DFT-r2SCAN run on Ni₁₇Zr₂ (space group R3̄m, no. 166) finished: unscreened plasma frequency = 3.09 eV, √⟨v_F²⟩ = 2.03 ×10⁵ m/s, ρ0λ product = 13.2 ×10⁻¹⁶ Ω m², ħω_p,min = 3.07 eV, ħω_p (max) = 3.10 eV, electrical resistivity times electron mean free path (ρ·λ) for transport along the best axis = 13.1 ×10⁻¹⁶ Ω m²
DFT-r2SCAN run on NbCuIn2 (space group P4/mmm) finished: unscreened plasma frequency = 4.28 eV, √⟨v_F²⟩ = 7.35 ×10⁵ m/s, ρ0λ product = 21.1 ×10⁻¹⁶ Ω m², ħω_p,min = 4.23 eV, ħω_p (max) = 4.36 eV, electrical resistivity times electron mean free path (ρ·λ) for transport along the best axis = 21.0 ×10⁻¹⁶ Ω m²